DFT results

- non-crystalline In–Ga–Zn oxide with [In]:[Ga]:[Zn] = 4:1:1, In atom (bonded to 6 O; 3.61 Å from the defect) at an O vacancy holding one H (charge +1; as H on metal; the missing O was bonded to 2 In, 1 Ga and 1 Zn; nearest metals In at 2.1 Å, Ga at 2.1 Å, In at 2.2 Å, Zn at 2.4 Å and Zn at 3.4 Å): r²SCAN (remark: such values missed their lab check, which had only other elements; a learned potential made the glass) ¹¹⁵In NQCC (C_Q) -270 MHz, EFG asymmetry parameter η 0.18
- In-Ga-O in the amorphous phase (In:Ga at. ratio 3:1), In atom (bonded to 5 O and 1 H; to 5 O without the defect; 2.04 Å from the defect) at an O vacancy holding one H (charge +1; as H on metal; the missing O was bonded to 3 In; nearest metals In at 2.0 Å, In at 2.1 Å, In at 2.2 Å, In at 3.7 Å and In at 3.7 Å): HSE06 on r²SCAN geometries (remark: such values missed their lab check, which had only other elements; a learned potential made the glass; the sign means little, as η is near 1) ¹¹⁵In NQCC (C_Q) -361 MHz
- In-Ga-O in the amorphous phase (In:Ga at. ratio 2:1), In atom (bonded to 5 O at 2.03 to 2.39 Å), melt-quench model no. 1, without defects: r²SCAN (remark: such values missed their lab check, which had only other elements; a learned potential made the glass) ¹¹⁵In NQCC (C_Q) -191 MHz, EFG asymmetry parameter η 0.26
- non-crystalline In–Ga–Zn oxide with [In]:[Ga]:[Zn] = 1:3:2, In atom (bonded to 5 O; to 6 O without the defect; 2.53 Å from the defect) at an O vacancy (charge +2; the missing O was bonded to 1 In, 1 Ga and 1 Zn; nearest metals Zn at 2.4 Å, In at 2.5 Å, Ga at 2.8 Å, Zn at 3.1 Å and Zn at 3.3 Å): LAK on r²SCAN geometries (remark: such values missed their lab check, which had only other elements; a learned potential made the glass; the sign means little, as η is near 1) ¹¹⁵In NQCC (C_Q) 133 MHz
- a-InGaZnO$_{4}$ (cooling rate 3 K/ps), In atom (bonded to 6 O at 2.09 to 2.40 Å), melt-quench model no. 3, without defects: r²SCAN with semicore states (remark: such values missed their lab check, which had only other elements; a learned potential made the glass) ¹¹⁵In NQCC (C_Q) 217 MHz
- non-crystalline In–Ga–Zn oxide with [In]:[Ga]:[Zn] = 2:1:2, In atom (bonded to 5 O at 2.10 to 2.25 Å), melt-quench model no. 1, without defects: HSE06 on r²SCAN geometries (remark: such values missed their lab check, which had only other elements; a learned potential made the glass) ¹¹⁵In NQCC (C_Q) 202 MHz
- non-crystalline In–Ga–Zn oxide with [In]:[Ga]:[Zn] = 10:1:1, In atom (neighbours O at 2.07, 2.09, 2.21 and 2.37 Å; H at 1.78 Å; nearest metal Zn at 3.15 Å; 1.78 Å from the defect) at an O vacancy holding two H (charge 0; as two H on metals; the missing O was bonded to 3 In and 1 Zn; nearest metals In at 2.1 Å, In at 2.2 Å, Zn at 2.3 Å, In at 3.1 Å and In at 3.2 Å): r²SCAN (remark: such values missed their lab check, which had only other elements; a learned potential made the glass) ¹¹⁵In NQCC (C_Q) 239 MHz, EFG asymmetry parameter η 0.33
- In-Ga-O in the amorphous phase (In:Ga at. ratio 1:2), In atom (bonded to 5 O; to 6 O without the defect; 3.98 Å from the defect) at an O vacancy holding one H (charge -1; as H on metal; the missing O was bonded to 1 In and 3 Ga; nearest metals In at 2.0 Å, Ga at 2.1 Å, Ga at 2.2 Å, Ga at 2.4 Å and Ga at 3.2 Å): HSE06 on r²SCAN geometries (remark: such values missed their lab check, which had only other elements; a learned potential made the glass; metals trap two of the electrons, and in HSE06 such forms are almost never as stable as charge +1) ¹¹⁵In NQCC (C_Q) -274 MHz
- amorphous In-Zn oxide (In:Zn = 1:1), In atom (bonded to 6 O at 2.16 to 2.38 Å), defect-free, quenched sample 3: LAK on r²SCAN geometries (remark: such values missed their lab check, which had only other elements; a learned potential made the glass) ¹¹⁵In NQCC (C_Q) -144 MHz
- In$_{2}$O$_{3}$ in the amorphous phase, In atom (bonded to 6 O; to 7 O without the defect; 3.52 Å from the defect) at an O vacancy (charge +2; the missing O was bonded to 3 In; nearest metals In at 2.1 Å, In at 2.5 Å, In at 3.3 Å, In at 3.4 Å and In at 3.5 Å): LAK on r²SCAN geometries (remark: such values missed their lab check, which had only other elements; a learned potential made the glass; includes a lasting rearrangement of the glass) ¹¹⁵In NQCC (C_Q) -153 MHz
- non-crystalline In–Ga–Zn oxide with [In]:[Ga]:[Zn] = 1:1:4, In atom (bonded to 6 O; 3.80 Å from the defect) at an O vacancy holding one H (charge -1; as H on metal; the missing O was bonded to 1 In and 2 Zn; nearest metals Zn at 1.9 Å, Zn at 1.9 Å, In at 2.5 Å, Zn at 3.0 Å and Ga at 3.1 Å): LAK on r²SCAN geometries (remark: such values missed their lab check, which had only other elements; a learned potential made the glass; metals trap two of the electrons, and in HSE06 such forms are almost never as stable as charge +1; includes a lasting rearrangement of the glass; the sign means little, as η is near 1) ¹¹⁵In NQCC (C_Q) 131 MHz
- non-crystalline In–Ga–Zn oxide with [In]:[Ga]:[Zn] = 1:3:6, In atom (bonded to 5 O; 3.93 Å from the defect) at an O vacancy holding one H (charge +1; as H on metal; the missing O was bonded to 1 Ga and 2 Zn; nearest metals Ga at 1.8 Å, Zn at 1.9 Å, Zn at 2.3 Å, Zn at 2.6 Å and Ga at 3.3 Å): r²SCAN (remark: such values missed their lab check, which had only other elements; a learned potential made the glass) ¹¹⁵In NQCC (C_Q) 161 MHz, EFG asymmetry parameter η 0.36
- amorphous In-Zn oxide (In:Zn = 5:1), In atom (bonded to 6 O; 2.56 Å from the defect) at an O vacancy holding two H (charge +2; as one H on metal and a hydroxyl; the missing O was bonded to 3 In; nearest metals In at 2.1 Å, In at 2.1 Å, In at 2.3 Å, In at 3.4 Å and In at 3.6 Å): LAK on r²SCAN geometries (remark: such values missed their lab check, which had only other elements; a learned potential made the glass; includes a lasting rearrangement of the glass) ¹¹⁵In NQCC (C_Q) -110 MHz
- non-crystalline In–Ga–Zn oxide with [In]:[Ga]:[Zn] = 4:2:3, In atom (bonded to 6 O; 2.50 Å from the defect) at interstitial H (charge -1; as a hydroxyl; nearest metals Zn at 2.5 Å, In at 2.5 Å, In at 2.5 Å, In at 2.7 Å and Zn at 2.9 Å): r²SCAN (remark: such values missed their lab check, which had only other elements; a learned potential made the glass; it may ionize in a larger cell; metals trap two of the electrons, and in HSE06 such forms are almost never as stable as charge +1) ¹¹⁵In NQCC (C_Q) -228 MHz, EFG asymmetry parameter η 0.59
- amorphous In-Ga-Zn oxide (In:Ga:Zn = 3:1:2), In atom (bonded to 5 O; 3.55 Å from the defect) at interstitial H (charge -1; as H on metal; nearest metals Zn at 1.7 Å, In at 2.0 Å, Ga at 2.9 Å, Zn at 2.9 Å and Zn at 3.2 Å): LAK on r²SCAN geometries (remark: such values missed their lab check, which had only other elements; a learned potential made the glass; usually not the lowest form at this charge) ¹¹⁵In NQCC (C_Q) -226 MHz
- non-crystalline In–Ga–Zn oxide with [In]:[Ga]:[Zn] = 2:1:3, In atom (bonded to 5 O; 3.25 Å from the defect) at interstitial H (charge +1; as a hydroxyl; nearest metals In at 2.3 Å, Zn at 2.5 Å, In at 2.6 Å, Zn at 3.0 Å and In at 3.1 Å): HSE06 on r²SCAN geometries (remark: such values missed their lab check, which had only other elements; a learned potential made the glass) ¹¹⁵In NQCC (C_Q) -175 MHz